rev-vdW-DF2 run on Cu(dmap) adsorbed on Al-terminated θ-CuAl2(001) precovered with 10.9 O per nm², 1.83 nm² cell, dmap: 1-dimethylamino-2-propoxide (remark: the surface itself rearranges; the layer rearranges into a lower form than its reference) finished: shortest Cu–Al bond length between adsorbate and surface = 2.44 Å, shortest adsorbate-surface Cu-Cu bond length = 2.54 Å, shortest O–Al bond length between adsorbate and surface = 1.75 Å, C–C bond length in the adsorbate = 1.52 Å, length of the C–O bond in the adsorbed state = 1.42 Å, length of the Cu–N bond in the adsorbed state = 2.15 Å